- scandium cobalt aluminum silicide (Sc2CoAl4Si2) (space group I4/mmm): DFT-r2SCAN unscreened plasma energy of free electrons 3.12 eV, least unscreened plasma energy over polarisations 2.01 eV, lowest plasmon 16.60 eV, sunlight absorbed by an opaque piece 50 %, daylight through a 10 nm film 27 %, width of hyperbolic range 0.13 eV
- intermetallic SrInGa2 (space group Pnma): DFT-r2SCAN unscreened plasma energy of free electrons 3.21 eV, least unscreened plasma energy over polarisations 2.20 eV, lowest plasmon 11.92 eV, sunlight absorbed by an opaque piece 43 %, daylight through a 10 nm film 17 %, width of hyperbolic range 0.00 eV